First-principles data

BaSr2Sc2O6 (space group I4/mmm) was studied in r2SCAN (remark: has imaginary modes; without LO-TO splitting), where its highest zone-center phonon equals 698 cm⁻¹.